Calculated properties

According to TASK, extra O atom at an interstitial site near the amorphous HfO₂/amorphous In₃GaZn₂O₈ interface (1.4 Å into the amorphous HfO2 from interface 2, bonded to 2 Hf + 1 O at charge 0, bonded to 2 Hf + 1 Zn at charge -2) (remark: one site in one model; a metastable level in HSE06; the defect moves or rebonds away from this site; not converged with the cell's size; the same calculation in HSE06 missed its lab check) has a transition level above valence band of amorphous In3GaZn2O8 (0/-1) of 1.26 eV and a transition level above valence band of amorphous In3GaZn2O8 (-1/-2) of 0.23 eV.